Simulation summary

- SrCdBiF (space group No. 129), +2% uniaxial deformation along [110], cell otherwise fixed: DSH calculated smallest direct gap 0.992 eV
- WPd2Ag (space group No. 123): MACE-MPA-0 (machine-learned potential) formation energy from the elements -0.05 eV atom⁻¹
- AlB2N3 (space group No. 119): LAK cell volume per atom 7.4 A^3/atom
- BaSbO3 (space group No. 148), (11-20) plane strained biaxially by -1.5%: hybrid DFT (HSE06) c lattice constant 14.40 Å, density ρ 6.836 g/cm³, mean nearest-neighbor separation 2.171 Å, d_min(O–first shell) 1.988 Å, maximum first-shell bond length around oxygen 2.249 Å, strain perpendicular to the (11-20) plane 1.379 %